Calculated properties

* Zr2Rh25 in Immm, No. 71, two solute atoms near each other: PBEsol (remark: doubtful) defect pairing energy (negative when pairing is favourable) 0.370 eV
* Sr4Sn2PO7 in Cm, close pair: MS0 (remark: doubtful: it includes the strain energy of another functional's geometry) defect pairing energy (negative when pairing is favourable) -3.834 eV
* Cd9Se3Te5S in P31m, No. 157, two solute atoms near each other: OFR2 (remark: doubtful: it includes the strain energy of another functional's geometry) defect pairing energy (negative when pairing is favourable) 0.149 eV
* Ti6Zn5CoN2 in Cm, close pair: vdW-DF3-opt2 (remark: doubtful: it includes the strain energy of another functional's geometry) defect pairing energy (negative when pairing is favourable) -0.253 eV
* Sr4Ta2PN5 in P1, No. 1, two solute atoms near each other: r2SCAN defect pairing energy (negative when pairing is favourable) -0.649 eV
* Ge7SbSi16 in C2/m, close pair: PBEsol defect pairing energy (negative when pairing is favourable) 0.208 eV
* Ga6AlCN6 in C2, No. 5, two solute atoms near each other: PBEsol (remark: doubtful) defect pairing energy (negative when pairing is favourable) -0.918 eV
* Rb9BaCu2Sb4 in Cm, No. 8, two solute atoms near each other: r2SCAN (remark: doubtful: it includes the strain energy of another functional's geometry) defect pairing energy (negative when pairing is favourable) -0.522 eV
* W2Ni5Pt in C2, No. 5, middle dopant pair: HSE06 (remark: doubtful: it includes the strain energy of another functional's geometry) defect pairing energy (negative when pairing is favourable) 0.191 eV
* Cs3Ca3SeI8 in P1, No. 1, middle dopant pair: PBEsol (remark: doubtful: the reference from which the result counts may be unsound) defect pairing energy (negative when pairing is favourable) -1.361 eV
* Zr5ScNbRh5 in P1, No. 1, dopants far apart: HSEsol (remark: doubtful: it includes the strain energy of another functional's geometry) defect pairing energy (negative when pairing is favourable) -0.125 eV
* Ba2Pd4SbS7 in P1, No. 1, middle dopant pair: HISS (remark: doubtful: it includes the strain energy of another functional's geometry) defect pairing energy (negative when pairing is favourable) -0.626 eV